Simulation summary

According to r2SCAN+rVV10, the ligand transfer F* + Si(CH3)3(NMe2) → NMe2* + SiF(CH3)3, which hands NMe2 to a top Hf atom (originally bonded to 5 F and 3 O) on fluorinated monoclinic HfO2(-111), with 18.3 F per nm² (1.31 nm² cell) (remark: the starting site has a lower form; the surface is metastable, as it has a lower form) has a nitrogen-hafnium distance in the transition-state geometry, for the bond that forms of 2.18 Å, a silicon-fluorine distance in the transition-state geometry, for the bond that forms of 1.87 Å, a Si-N separation at the saddle point (bond broken in the reaction) of 2.25 Å, a F-Hf separation at the saddle point (bond broken in the reaction) of 2.08 Å and a lower bound on ν‡, the imaginary frequency at the saddle point of 112 1/cm.